DFT results

We ran HSE06 on r2SCAN+rVV10 geometries on Hf0.5Zr0.5O2 (polar orthorhombic, No. 29) doped with Ga and Ta on 12.5% and 12.5% of the cation sites respectively (σ = 0, Hf12Zr12Ga4Ta4O64 SQS (one configuration), homogeneous P reversal through Pbcm, O anions traversing the metal planes) and found that its calculated electronic band gap (at the transition state) is 5.06 eV.
When the first intermediate in the aqueous cleavage of the Ge-Ge bond of GeH2(OH)-GeH3 (a cluster model of germanium) by OH⁻ (3 further explicit waters, etchant at 1 mol/L, associative path; at this point: adduct) is calculated with ωB97M-V/SMD//B3LYP-D4, the Ge-Ge Wiberg bond order (bond to the leaving group) is 0.95, the intrinsic atomic orbital partial charge on the central germanium atom is 0.69 e and the q_IAO(leaving Ge) is 0.21 e.
When the first transition state in the aqueous cleavage of the Si-O bond of Si(OSiH3)(OH)2-OSiH3 (a cluster model of SiO2) by F⁻ (3 further explicit waters, etchant at 1 mol/L, associative path; at this point: Si-F forms) is calculated with ωB97M-V/SMD//B3LYP-D4, the Wiberg bond index of the Si–O bond to the leaving group is 0.68, the intrinsic atomic orbital partial charge on the central silicon atom is 1.89 e, the q_IAO(leaving O) is -1.02 e and the forming-bond Si–F Wiberg index is 0.22.
When tetragonal zirconium trialuminide (Al3Zr) (space group I4/mmm) (0.2 at% Al above stoichiometry, D0_23 (tI16) polymorph) is calculated with r2SCAN + transition-state theory with r2SCAN vibrations (remark: this method missed its lab check on diffusion in compounds; a lower path may exist), the local Arrhenius slope −kB ∂ln D/∂(1/T) at 300 °C for net-transport, non-tracer D of Al along c is 3.16 eV, the base-10 logarithm of the net-transport diffusion coefficient of aluminum along [001], as distinct from its tracer value, in cm²/s at 100 °C is -43.0, the base-10 logarithm of the net-transport diffusion coefficient of aluminum along [001], as distinct from its tracer value, in cm²/s at 300 °C is -28.1, the base-10 logarithm of the net-transport diffusion coefficient of aluminum along [001], as distinct from its tracer value, in cm²/s at 400 °C is -24.0, the D0,c(Al), net-transport diffusivity, not tracer is 0.5 cm²/s and the activation volume for net-transport (non-tracer) diffusion of Al along the c axis is 0.54 atomic volumes.
We ran r2SCAN+rVV10 on an isolated slab with 4 metal-atom layers built from bulk ferroelectric Pca21 HfO2 in the (001) orientation (polar axis [001], no adsorbates, faces labeled by the initial (as-cut) polarization direction) (remark: this method missed its lab check; the film left that phase as it relaxed, and what it became depends on the search) and found that its deviation of the cation interplanar spacing d_1,2 from its bulk value (planes indexed from the surface with positive polarization charge) is 8.7 %, its deviation of the cation interplanar spacing d_2,3 from its bulk value (planes indexed from the surface with positive polarization charge) is 10.6 % and its deviation of the cation interplanar spacing d_3,4 from its bulk value (planes indexed from the surface with positive polarization charge) is 8.7 %.
When W(CH2)(CH3) adsorbed on the Si-terminated (112) surface of tetragonal WSi2 is calculated with rev-vdW-DF2, the shortest W–Si bond length between adsorbate and surface is 2.53 Å, the shortest adsorbate-surface W-W bond length is 3.16 Å, the shortest C–Si bond length between adsorbate and surface is 1.87 Å, the intra-adsorbate W–C bond length is 2.13 Å and the maximum C–H bond distance in the adsorbate is 1.11 Å.
When the band of the N-H stretch of NH bonded to two Si (9 modes per cell) on β-Si3N4(0001) with 6.0 F and 6.0 NH per nm² (computational cell 1.5 nm² in area) is calculated with rev-vdW-DF2 (remark: such values missed their lab check in r2SCAN+rVV10), the harmonic vibrational frequency (intensity-weighted average) is 3428 cm-1.
We ran r2SCAN-D4//ωB97X-D3(BJ) on the gas-phase dissociative electron attachment e⁻ + AuMe(C2H4) → AuMe⁻ + C2H4 (remark: not checked against measurements) and found that its thermodynamic threshold energy at 0 K is 0.63 eV.
When the gas-phase reaction [GaMe2I]2 → 2 GaMe2I is calculated with ωB97M(2)//PBE0-D3(BJ), the enthalpy of dissociation at 298 K is 93.1 kJ mol⁻¹.
When an isolated Mo adatom on W(110) with 25% Mg in the top layer is calculated with RPBE (remark: not checked against measurements; the added element's arrangement is assumed), the lowest hopping diffusion barrier is 2.139 eV and the activation barrier for atomic exchange between the adatom and the surface layer is 2.173 eV.
We ran scalar-relativistic LDA on an isolated system of one neutral zirconium atom and one neutral antimony atom (lowest state found, head-on (180° c.m. scattering), c.m. energies) (remark: not checked against measurements) and found that its internuclear separation at closest approach for E = 1000 eV is 0.700 Å and its internuclear separation at closest approach for E = 3000 eV is 0.4959 Å.
When the gas-phase protolysis GeCl4 + HI → GeCl3I + HCl is calculated with transition-state theory with Eckart tunneling on ωB97M-V//ωB97X-D3(BJ) (remark: this method missed its lab check on rates), the log10(k∞/cm³ molecule⁻¹ s⁻¹) at 100 °C is -33.4, the log10(k∞/cm³ molecule⁻¹ s⁻¹) at 200 °C is -29.1, the log10(k∞/cm³ molecule⁻¹ s⁻¹) at 300 °C is -26.2 and the log10(k∞/cm³ molecule⁻¹ s⁻¹) at 400 °C is -24.1.
When a surface Si atom (bonded to 3 O, and to C of the adsorbate; 3.5 Å below the adsorbate-free surface's top heavy atom) beside reacted AlMe2(OiPr) (split into C4H10AlO (on O) and CH3 (on Si)) on amorphous SiO2 with 4.1 OH groups/nm² (surface coverage 0.69 nm⁻²) is calculated with r2SCAN+rVV10 (remark: one small patch, and a learned potential made the glass; the surface is metastable, as it has a lower form; other products may be lower), the smallest bonded Si–O distance is 1.62 Å, the maximum Si–O bond length is 1.63 Å and the substrate–adsorbate bond distance d(Si–C) is 1.85 Å.
When scission of surface-bound Co(CH2CHCH2)(CO)3 into surface-bound Co(CO)3 and CH2CHCH2 on the Co/Si termination of CoSi(100) is calculated with rev-vdW-DF2 (remark: this method puts whole depositions too far uphill), the reaction energy E_rxn, non-interacting separate adsorbates is -1.66 eV.
We ran r2SCAN on PBEsol geometries on Sn on Ta's site at the 1/2⟨111⟩ edge dislocation in cubic tantalum (Ta) (space group Im-3m) (b = 1/2⟨111⟩, ξ ∥ ⟨112⟩, (110) glide plane, defect repeated periodically every 8.0 Å along the line) (remark: this method missed its lab check) and found that its binding energy to the dislocation (positive = attractive) is 0.10 eV.
When Hf0.5Zr0.5O2 (polar orthorhombic Pca2₁) doped with Be on 3.12% of the cation sublattice and charge-balanced by vacancies on 1.56% of O sites (biaxially strained (0%) (111) film, one Zr16Hf15BeO63 special quasi-random supercell, monodomain state, direction 1 the long axis and direction 3 the polar axis, with P measured from fluorite) is calculated with r2SCAN+rVV10 (remark: not checked against measurements), the elastic stiffness C44 is 86 GPa, the elastic stiffness C55 is 81 GPa and the elastic stiffness C66 is 117 GPa.